{"formula": "InGaZnO4 (R3m) with P on 11.1% of the Zn sites (1.4×10²¹ cm⁻³)", "case": "crystal with Ga and Zn in separate layers, periodic array of neutral dopants, at the undoped r2SCAN lattice, site symmetry m, no spin-orbit coupling", "xc": "HSE06 on r²SCAN geometries", "remark": "not checked against measurements; the host is distorted throughout the cell; another form is close in energy, and other methods may prefer it; the valence band edge is ill-defined", "calculated average energy of the P p in-gap band measured from the valence-band maximum [eV]": 1.61, "calculated phosphorus p gap-level bottom, from the VBM [eV]": 1.59, "calculated upper edge of the P p gap level relative to the VBM [eV]": 1.64, "electron filling of the phosphorus p level in the bandgap [%]": 100, "P character of the P p-like in-gap state [%]": 34}